According to r2SCAN on HSE06 geometries, Sc on Hf's site next to Si on Hf's site in monoclinic HfO2 in P21/c (charge 0, spin 1/2, about C1 symmetry, nucleus: Hf with 7 O at 2.03 to 2.25 Å, 2.21 Å from the atom with the most spin) (remark: a lower, rearranged state exists) has a Voronoi spin population of the atom of -0.014 electrons.

At the ωB97M-V//ωB97X-D3(BJ) level, the gas-phase insertion SiH2I2 + SiF2 → SiHF2SiHI2 shows a ratio of the Eckart tunneling-corrected to the uncorrected rate constant for the highest TS at 100 °C of 1.1, a ratio of the Eckart tunneling-corrected to the uncorrected rate constant for the highest TS at 200 °C of 1.1, a ratio of the Eckart tunneling-corrected to the uncorrected rate constant for the highest TS at 300 °C of 1.1 and a ratio of the Eckart tunneling-corrected to the uncorrected rate constant for the highest TS at 400 °C of 1.

According to HISS, a vacancy–aluminum defect pair (Vac_C–Al_Si) in 4H-SiC (C_h–Si_k site pair, total magnetization 1 μ_B (q = 0) and 0 μ_B (q = -1)) (remark: the spin is unsure) has a mass-weighted atomic displacement between the relaxed 0 and -1 charge states of 1.79 amu^½ Å and a maximum atomic displacement between charge states 0 and -1 of 0.17 Å.

According to r2SCAN with HSE06 band edges, nickel incorporated on the gallium sublattice in CuAu-I GaAlAs₂ (ordered alloy, at the chemical-potential limit that minimizes the defect formation energy, μ_Ni = -0.36 eV and μ_Ga = -0.67 eV referenced to the elements) (remark: not checked against measurements) has a formation energy at the VBM for charge state 0 of 1.57 eV, a formation energy at the VBM for charge state -1 of 2.24 eV, a formation energy at the VBM for charge state -2 of 3.83 eV, a formation energy at the VBM for charge state -3 of 6.24 eV and a ΔHf (EF = E_VBM + Eg/2) of 1.31 eV.

At the harmonic transition-state theory on rev-vdW-DF2 level, CH₃CH(CH₃)OH* → CH₃CH(CH₃)O* + H* on Rh(111) at an hfac precoverage of 1.3 nm⁻² (1.57 nm² cell, hfac: hexafluoroacetylacetonate) (remark: this method missed its lab check on clean surfaces' barriers; the barrier may be too high, as the path starts above the reactants' lowest state; any barrier to entering the layer is left out; may be too fast, as any rise to the separated fragments isn't counted) shows a log10(reaction probability per collision from the gas) at 300 °C, site blocking by the layer ignored of -0.8.

According to rev-vdW-DF2, Ir(cod)Cp adsorbed on Ir(111) precovered with 5.6 NH per nm² (1.61 nm² cell, cod: 1,5-cyclooctadiene) (remark: this method missed its lab check on clean surfaces; the layer has a lower arrangement that the search missed; the search may have missed a lower arrangement of the layer) has a formation energy (against Ir(cod)Cp(g)) of -1.03 eV.

At the PBEsol on rescaled r2SCAN geometries level, an oxygen interstitial defect in ZrB₂ in P6/mmm, No. 191 (a further low-energy defect structure, 1 B adjacent to the O atom, which lies 1.29 Å from the closest ideal B site) (remark: not checked against measurements) shows a ΔE without ZPE vs. the lowest-energy r2SCAN site (O next to 2 B) of 0.08 eV.

At the r2SCAN+rVV10 level, the etch step (*N)2SiF2 + HF(g) + H2O(g) → (*N)SiF3 + *NH + H2O(g) (HF breaking the Si-N back bond, with H2O as the proton's relay; once the site has reacted with 1 HF; the site also has a dative bond to *NH2) on (0001) surface of β-Si₃N₄ with 6.0 NH₂ nm⁻² and 6.0 NH nm⁻² (1.50 nm² supercell) (remark: not checked against measurements; a better way to the gas may need less) shows an energy to desorb the gaseous product of 0.46 eV.

At the PBEsol on HSE06 geometries level, Li on Ga's site next to S on N's site in wurtzite GaN in P63mc (charge 0, spin 1/2, about Cs symmetry, nucleus: Li with 3 N at 1.91 to 2.23 Å and 1 S at 2.25 Å, part of the defect, 2.23 Å from the atom with the most spin) shows an isotropic hyperfine constant a(⁷Li) of -4.61 MHz, a lithium-7 axial hyperfine parameter (A∥ − a_iso)/2 of 2.15 MHz, a ⁷Li quadrupole coupling constant (QCC) of 0.36 MHz and a Voronoi spin population of the atom of 0.020 electrons.

At the r²SCAN level, an O atom (neighbours Zn at 1.96 Å (which has 5 O), Zn at 1.98 Å (3 O), Zn at 1.99 Å (5 O), Zn at 2.30 Å (5 O), Zn at 2.44 Å (5 O); 3.79 Å from the defect) at an O vacancy holding one H (charge -1; as H on metal; the missing O was bonded to 2 In and 2 Zn; nearest metals Zn at 2.0 Å, In at 2.0 Å, Zn at 2.2 Å, In at 2.4 Å and Zn at 3.1 Å) in a-In–Ga–Zn–O with cation ratio In:Ga:Zn = 5:1:6 (remark: such values missed their lab check; a learned potential made the glass; it may ionize in a larger cell; metals trap two of the electrons, and in HSE06 such forms are almost never as stable as charge +1) shows a C_Q(¹⁷O) of -1.77 MHz and an electric field gradient asymmetry parameter of 0.63.

According to ωB97M-V/SMD//B3LYP-D4, the aqueous oxidation of the Si-Si bond of Si(AsH2)(SiH3)(OH)-SiH3 (a cluster model of silicon with arsenic) by H2O2 (3 further explicit waters, etchant at 1 mol/L, multistep oxidation) (remark: this method missed its lab check) has a gas-phase electronic component of the free-energy barrier at 25 °C of -10.0 kJ mol⁻¹, a solvation part of ΔG_act (continuum model, T = 25 °C) of 49.4 kJ mol⁻¹, a zero-point energy contribution to the Gibbs free energy of activation at 25 °C of -0.3 kJ mol⁻¹ and a thermal enthalpy contribution to the Gibbs free energy of activation at 25 °C of 0.4 kJ mol⁻¹.

At the r2SCAN with HSE06 band edges level, Hf on Mg's site in MgZn7Se8 in F-43m (an ordered alloy) (remark: a further charge may be stable) shows a highest stable defect charge state of 2 e and a lowest value of q among the stable charge states of 0.00 e.